HfTa2Nb2W12Os2 (space group C2/m), neutral Nb vacancy by r2SCAN -> vacancy-induced Δμ_tot 0.00 μ_B
Sr7MgBe13As14 (space group P3) by the study of doping limits (r2SCAN, against HSE06's band edges) -> p-type Fermi level limit above Ev -0.61 eV, n-type Fermi-level limit below EC 0.15 eV